[hybrid DFT (HSE06)] monoclinic Ti2TaNb8 [C2/m, no. 12], (110) surface, film 8.6 angstroms in thickness: work function = 3.7 eV